Calculated properties

At the PBEsol level, a 2D sheet of TiSSe shows a work function Φ of 5.53 eV.
At the LDA level, a sheet of TaSe2 (+3% uniaxial strain along a shortest lattice vector, other dimensions held) shows a work function Φ of 5.70 eV.
According to PBEsol, a sheet of NbWSe4 (+1% biaxial strain in its plane) has a work function Φ of 5.42 eV.
According to HSE06, a 2D sheet of MoSSe (remark: doubtful) has a work function Φ of 5.11 eV.
At the PBEsol level, a 2D sheet of ordered Hf0.5Ti0.5Se1.5Te0.5 (remark: doubtful) shows a work function Φ of 5.05 eV.
At the PBE level, a sheet of Nb3WS4Se4 (+2% uniaxial strain in its plane, at right angles to a shortest lattice vector) (remark: doubtful) shows a work function Φ of 5.50 eV.
At the PBEsol level, a 2D sheet of VTe2 shows a work function Φ of 4.59 eV.
According to optB88-vdW, a 2D sheet of V2GeO2 (remark: doubtful) has a work function Φ of 5.41 eV.
According to optB88-vdW, a sheet of NiFePBr (+1.6% uniaxial strain in its plane, at right angles to a shortest lattice vector, other dimensions held) (remark: doubtful) has a work function Φ of 4.99 eV.
At the RPBE level, a 2D sheet of ordered MoSeTe0.5S0.5 shows a work function Φ of 4.81 eV.
At the LDA level, a sheet of MoSe2 shows a work function Φ of 5.25 eV.
According to PBE, a sheet of TaRe2S5Se (-1.2% uniaxial strain in its plane, at right angles to a shortest lattice vector) (remark: doubtful) has a work function Φ of 4.50 eV.
At the PBE level, a 2D sheet of SnMoS4 shows a work function Φ of 5.96 eV.
According to LDA, a sheet of ZnIn2S4 (-1.5% uniaxial strain along a shortest lattice vector) (remark: doubtful) has a work function Φ of 6.71 eV.
At the rSCAN level, a 2D sheet of FeCoO4 shows a work function Φ of 7.74 eV.
According to PBE, a 2D sheet of TaSSe (under an in-plane biaxial strain of +4%) (remark: doubtful) has a work function Φ of 5.79 eV.
At the PBEsol level, a sheet of ZrVSe2Te2 (remark: doubtful) shows a work function Φ of 4.84 eV.
According to PBEsol, a 2D sheet of NbWS2Se2 (uniaxially strained by -0.5% along a shortest lattice vector) (remark: doubtful) has a work function Φ of 5.44 eV.
At the PBE level, a 2D sheet of Fe2PbGeI2 shows a work function Φ of 4.21 eV.
At the PBEsol level, a 2D sheet of Hf2VSnS8 shows a work function Φ of 5.92 eV.
At the PBEsol level, a sheet of TaS2 (+2% biaxial strain in its plane) shows a work function Φ of 6.02 eV.
According to rSCAN, a sheet of ZrTiSe4 (-1% biaxial strain in its plane) (remark: doubtful: the k-mesh, or the interpolation on it, may be too coarse) has a work function Φ of 5.38 eV.
According to r2SCAN, a 2D sheet of ordered Ti0.5Zr0.5SeTe has a work function Φ of 5.13 eV.
At the PBEsol level, a 2D sheet of NbSSe (lattice fixed to that of MoSSe) (remark: doubtful) shows a work function Φ of 5.78 eV.
At the RPBE level, a sheet of WMoO6 (-1.5% biaxial strain in its plane) (remark: doubtful) shows a work function Φ of 7.62 eV.
According to HSE06, a 2D sheet of HfTe3 (remark: doubtful: the k-mesh, or the interpolation on it, may be too coarse) has a work function Φ of 5.28 eV.
At the LDA level, a 2D sheet of SnSTe (lattice fixed to that of MoSTe) (remark: doubtful) shows a work function Φ of 5.84 eV.
At the PBEsol level, a 2D sheet of VMoSe2Te2 (remark: doubtful) shows a work function Φ of 4.83 eV.
At the PBEsol level, a 2D sheet of CuSnO2 (under an in-plane biaxial strain of +2.25%) (remark: doubtful) shows a work function Φ of 5.30 eV.
According to PBEsol, a sheet of ReW3Se6Te2 (remark: doubtful) has a work function Φ of 3.93 eV.
At the PBE level, a 2D sheet of ZnIn2O4 (remark: doubtful) shows a work function Φ of 6.32 eV.
According to PBE, a 2D sheet of YCI has a work function Φ of 4.42 eV.